DFT results

Pb₂Si₃C₃Sn₂ (R3m, rhombohedral) | rev-vdW-DF2 | density 7.021 g/cm³ | mean distance to the nearest neighbour 2.273 Å | lattice constant a 3.247 Å | lattice constant c 60.02 Å | mean distance from the Pb site to its first shell of neighbours 3.125 Å